Computed values

HSE06 run on monoclinic HfO2 in P2_1/c, #14, C_O-Ca_Hf pair, charge -1, spin 1/2, on the O site with 3 Hf at a mean 2.08 Å, about C1 symmetry, nucleus: Hf with 7 O at 2.04 to 2.23 Å, 3.11 Å from the atom with the most spin finished: Voronoi spin population of the atom = 0.010 electrons, site-projected net spin of s character (PAW sphere) = 0.001 electrons, l = 1 component of the spin population in the atom's PAW sphere = 0.001 electrons, atomic d spin population ρd (PAW sphere) = 0.008 electrons
r2SCAN on HSE06 geometries run on diamond cubic Si in Fd-3m, Bi on Si's site next to Se on Si's site, charge 0, spin 1/2, about C3v symmetry, nucleus: Si with 4 Si at 2.34 to 2.36 Å, 5.79 Å from the atom with the most spin, mean of 3 alike (remark: probably depends on the cell's size) finished: Voronoi spin population of the atom = 0.006 electrons
r2SCAN on HSE06 geometries run on 4H-SiC in P63mc, interstitial Ru, 4H polytype, charge -1, spin 1/2, about C1 symmetry, nucleus: Si with 3 C at 1.85 to 1.96 Å and 1 Ru at 2.16 Å, 2.16 Å from the atom with the most spin finished: Voronoi spin population of the atom = 0.031 electrons